We ran r2SCAN on a (110)-oriented orthorhombic ordered Mg0.5Zn0.5O surface (space group No. 33) and found that its specific surface energy is 1.32 J/m^2.
When orthorhombic HfN4TiZn2 (space group No. 31) is calculated with r2SCAN, the theoretical min. direct gap is 3.00 eV.
We ran PBEsol on tetragonal MoN2Zr2 (space group No. 129) and found that its modulus of rigidity (G) is 156 GPa and its elastic modulus (E) is 391 GPa.
We ran G0W0@HSE06 with spin-orbit coupling on monoclinic Pb6S5 (space group No. 12) and found that its signed inversion gap at the G0W0 level (negative when bands are inverted) is -0.13 eV and its class margin from G₀W₀ quasiparticle energies is 0.07 eV.
We ran r2SCAN on a (10-1)-oriented monoclinic Os5ScZr4 surface (space group No. 12) and found that its specific surface energy is 2.85 J/m^2.
We ran r2SCAN on rhombohedral B2Pd3 (space group No. 167) and found that its bulk modulus B_0 is 170 GPa.
We ran r2SCAN+rVV10 on Cu9Sc5Se12 (space group P2) and found that its cell volume per atom is 19.3 Å^3/atom.
When B1 ScSe (spin-orbit: if heavy) is calculated with isotropic Eliashberg theory in r2SCAN, the isotropic Eliashberg T_c (r2SCAN, SOC-corrected where applicable) is 10.1 K.